First-principles data

Within r2SCAN, Y₂MgNi₂ in P4/mbm, tetragonal is found to have a nearest neighbours (Ni–Ni) of 2.42 Å, a nearest neighbours (Y–Ni) of 2.86 Å and a nearest neighbours (Mg–Ni) of 2.94 Å.
Within r2SCAN, ZrNiPd₂ in P4/mmm, tetragonal is found to have an interband ε2 (3 eV) of 28 and an interband ε2 (5 eV) of 9.6.
Within HSE06, monoclinic trirutile CrTa₂O₆ is found to have a calculated least direct gap of 1.59 eV and a calculated band gap with spin-orbit coupling of 1.36 eV.
Within r2SCAN, Ba₃Sr₂Ca₄Mg₃Si₆O₂₄ in P3, trigonal is found to have an electrons per atom (filled shells, Ba 5p) of 5.9, a band centre from the valence band top (filled shells, Ba 5p) of -10.10 eV, an electrons per atom (filled shells, Si 3p) of 0.9, a band centre from the valence band top (filled shells, Si 3p) of -3.55 eV, an electrons per atom (filled shells, O 2p) of 5.3 and a band centre from the valence band top (filled shells, O 2p) of -2.05 eV.
Bi3AuSe2 in P-3m1 was studied in r²SCAN+rVV10, where its energy of formation equals -0.20 eV/atom.
Y6PtTe5 in C2/m was studied in HSE06, where its calculated band gap equals 0.00 eV.
CuAgIn₂ in Imm2, orthorhombic was studied in r2SCAN, where its reflectance (450 nm) equals 76 %, its reflectance (550 nm) equals 72 %, its reflectance (633 nm) equals 71 % and its reflectance (650 nm) equals 71 %.
Zr3TaZn8 in R3m was studied in r2SCAN, where its resistivity times mean free path along worst axis equals 42.9 ×10⁻¹⁶ Ω m².